First-principles data

* Sb37S63 glass: r²SCAN+rVV10 (remark: a learned potential made the glass) static relative permittivity 22.9
* 50Ga2O3·50In2O3 glass: DFT-r2SCAN (remark: a learned potential made the glass) static relative permittivity 14.004